Computed values

Task: estimate the hybrid DFT (HSE06) result for a Cr substitutional on Al in AlN (charge +2, spin 1/2, about Cs symmetry, nucleus: N with 1 Cr at 1.81 Å and 3 Al at 1.97 to 1.98 Å, 1.81 Å from the atom with the most spin).
Answer: isotropic ¹⁴N hyperfine coupling a -4.54 MHz, axial ¹⁴N hyperfine coupling b (A∥ = a + 2b) 2.87 MHz, quadrupole coupling eQVzz/h of ¹⁴N -1.04 MHz, field-gradient asymmetry η 0.72, net spin on the atom (in its Voronoi cell) -0.017 electrons and net s spin on the atom (in its PAW sphere) -0.002 electrons

Task: estimate the DD-PBE0 on HSE06 geometries result for Ti on B's site in BN (space group F-43m) (charge 0, spin 1/2, about D2d symmetry, nucleus: N with 3 B at 1.52 to 1.53 Å and 1 Ti at 1.85 Å, 1.85 Å from the atom with the most spin, mean of 4 alike).
Answer: isotropic ¹⁴N hyperfine coupling a -3.45 MHz, axial ¹⁴N hyperfine coupling b (A∥ = a + 2b) 0.53 MHz, quadrupole coupling eQVzz/h of ¹⁴N -2.77 MHz and net spin on the atom (in its Voronoi cell) 0.015 electrons

Q: What does DD-PBE0 on HSE06 geometries give for Pd on Ga's site in wurtzite GaN (space group P63mc) (charge 0, spin 3/2, about C3v symmetry, nucleus: N with 4 Ga at 1.94 to 1.95 Å, 4.92 Å from the atom with the most spin, mean of 3 alike)?
A: The isotropic ¹⁴N hyperfine coupling a is 0.94 MHz, the axial ¹⁴N hyperfine coupling b (A∥ = a + 2b) is 0.29 MHz, the quadrupole coupling eQVzz/h of ¹⁴N is 0.07 MHz and the net spin on the atom (in its Voronoi cell) is 0.014 electrons.